crystal	symmetry	case	functional	remark	result
acetic acid adsorbed on Si0.5Ge0.5(100)-(2×1), with one H on each dimer atom	-	coverage 0.82 per nm², reacted: C2H5O2 (with H from the surface, on Si)	r2SCAN+rVV10	not checked against measurements; one random arrangement of the alloy; other products may be lower	adsorption energy of the reacted state relative to the gas-phase molecule (negative if exothermic) -1.12 eV
splitting of the silicon–hydrogen bond of SiH(SiH3)2–H (a cluster mimicking silicon) by H3PO4 dissolved in water	-	explicit solvation by 3 extra waters, 1 molar etchant, direct channel, not via an adduct	ωB97M-V/C-PCM//B3LYP-D4	this method missed its lab check; the change with temperature is unreliable	base-10 logarithm of the per-bond Eyring rate in s⁻¹ at 80 °C and an etchant concentration of 1 mol L⁻¹ -7.0; base-10 logarithm of the per-bond Eyring rate in s⁻¹ at 160 °C and an etchant concentration of 1 mol L⁻¹ -5.0
gas-phase reaction RhCp(C2H4)(CO) → RhCp(CO) + C2H4	-	-	a collision-limit estimate on CCSD(T)//PBE0-D3(BJ)	not checked against measurements; a ground state's spin is unsure	maximum possible log10 k∞ at 200 °C, k∞ in s⁻¹ -4.0; maximum possible log10 k∞ at 300 °C, k∞ in s⁻¹ 0.0; maximum possible log10 k∞ at 400 °C, k∞ in s⁻¹ 2.7
CH4N5⁺ dissolved in water	-	singlet, protonated at ring N ×2; ligand, in any protonation state: 5-aminotetrazolate	ωB97M-V/SMD//B3LYP-D4 with no outer waters	-	partial charge on the most negative donor atom from intrinsic atomic orbital analysis -0.23 e; net atomic charge of the most positive H from IAO population analysis 0.407 e
Mo on Si's site in a stack of amorphous SiO2 between Mo(110) electrodes with 1.8 more O per nm²	-	2.4 Å from the electrode's outer plane at interface 1, at a site bonded to 4 O, 8.9×10¹³ per cm²	r2SCAN	one site in one model; includes another atom's leaving its site	change in the electrode's Bader electron count caused by the defect -0.78; shortest bond length of the Mo atom, to O 1.92 Å; Bader charge on Mo 1.28 e
TiO2 (anatase, (101) surface, no adsorbates)	-	ordered monolayer of the thiol C12H23F3S (R-SH → RS* + H*, R = 12,12,12-trifluorododecyl, H* on a surface anion), 3.88 molecules per square nanometre, with 3 in the computational cell	optB88-vdW on rev-vdW-DF2 geometries	not checked against measurements; protons moved, so the layer isn't quite the equation's product	grafting energy per molecule from the vapour onto the ungrafted surface (favourable when negative) -2.20 eV
Ru	P63/mmc	Pb_Ru at the (0001) I2 stacking fault	RPBE on r2SCAN geometries	not checked against measurements; the reference site may not be converged	segregation energy at the site closest to the fault plane (negative = bound) -0.972 eV
Mo	Im-3m	Ge substituting for Mo at the unstable stacking fault for 1/2[1-11] slip on (110)	r2SCAN	-	Bader charge of Ge at the site nearest the fault plane -0.60 e; distance between germanium and its closest atom, for Ge on the site nearest the fault plane 2.698 Å; QTAIM charge of Ge at a site remote from the fault -0.57 e; Ge nearest-neighbour distance far from the fault plane 2.754 Å; V_rel (far from the fault) -1.5 Å³
TiO2 in the rutile structure with Ti partially replaced by Sr and Ta (1 and 2, respectively, in 8 formula units)	-	lowest-energy configuration in the search, zero-stress geometry, symmetry Cm, a ≤ b along the parent rutile axes	r2SCAN+rVV10	not checked against measurements; undoped rutile TiO2 comes out much too soft; includes local shifts around the defects	average polar displacement of Ti along a 0.057 Å; b component of the average Ti polar displacement 0.057 Å; mean polar displacement Δ_Ti along c 0.016 Å
Ga	Cmcm	(111)-oriented single crystal, current direction [1-10], completely diffuse boundary scattering at the surfaces	r2SCAN + a Boltzmann size-effect model	not checked against measurements; the lattice has imaginary phonons at 295 K in one or more functionals	resistivity of a 5 nm wide square wire at 295 K 30.7 μΩ cm; resistivity of a 10 nm wide square wire at 295 K 20.2 μΩ cm; resistivity of a 20 nm wide square wire at 295 K 15.0 μΩ cm
an O vacancy near the interface of SiO2 on Si0.75Ge0.25(001) strained to Si	-	0.9 Å into the Si0.75Ge0.25 from interface 1, total charge 0, reaction: Si-Si + H2 → Si-H + H-Si	HSE06	one path at one site in one model; not checked against measurements	reverse activation energy 2.07 eV
Cu(111) with a single adatom	-	reaction Cu(acac)2* → Cu(acac)2(g) at the added Cu atom (originally bonded to 3 Cu), 1.37 nm² slab cell	r2SCAN+rVV10	not checked against measurements; crowded by its periodic images	energy required for desorption of the etch product 1.95 eV
Ni2Al3	P-3m1	(10-10) surface, outer planes as cut: AlNi/AlNi/Al/AlNi at depths of 0.0/1.2/2.3/3.5 Å, axes: 4.0 × 4.0 × 4.9 Å	r2SCAN+rVV10//rev-vdW-DF2	not checked against measurements	WF 4.4 eV
wurtzite GaN doped with 8.33% Sc on the cation sites	-	(0001) film, +1% biaxial strain, one Ga44Sc4N48 SQS	r2SCAN	not checked against measurements	thickness-mode electromechanical coupling coefficient kt² 3.5 %
the transition state of the gas-phase protolysis MoF6 + (CH3)3CNH2 → Mo((CH3)3CNH)F5 + HF	-	singlet path	ωB97X-D3(BJ)	-	bond-forming H···F distance 1.03 Å; Mayer bond order of the developing hydrogen–fluorine bond 0.70
O-site Cl dopant in amorphous InGaZnO (In/Ga/Zn = 2/1/2)	-	parent site O, CN = 4: Ga (1.82 Å), In (2.17, 2.27, 2.31 Å)	HSE06	a learned potential made the glass; not checked against measurements; one site in one model	ΔE_rxn of O vacancy filling (½Cl2 reference, charge 0 → +1, E_F = E_C, negative when favored) -1.28 eV; ΔE_rxn of O vacancy filling (½Cl2 reference, charge +2 → +1, E_F = E_C, negative when favored) -1.29 eV